Simulation summary

Formula  System  Method  Remark  Result
BH3(ads) → BH2(ads) + H(ads) on acetylacetonate-covered Ru(10-15) (1.8 ligands/nm²)  1.69 nm² cell, acac: acetylacetonate  RPBE//rev-vdW-DF2  the barrier may be too high, as the path starts above the reactants' lowest state; any barrier to entering the layer is left out  transition-state energy referenced to the vapour-phase reactant -1.84 eV
amorphous In-Ga-Zn-O (In:Ga:Zn = 4:1:1)  O atom (bonded to 2 In and 1 Zn at 1.98 to 2.13 Å), defect-free quenched configuration #5  HSE06 on r2SCAN geometries  such values missed their lab check; a learned potential made the glass  nuclear quadrupole coupling constant C_Q of ¹⁷O 3.22 MHz